DFT results

With GFN1-xTB (tight binding), we obtain for Ge3Si [P6_3mc, #186] (-2.4% (0001) biaxial strain, out-of-plane dimension fixed) (remark: without LO-TO splitting) a top optical phonon of 359 cm⁻¹.
With PET-MAD-S 1.6 (machine-learned potential), we obtain for hexagonal BaTiO3 [P63/mmc] (-2% uniaxial strain along [1-100]) a lowest optical phonon at the zone centre (negative if imaginary) of -121.5 cm⁻¹.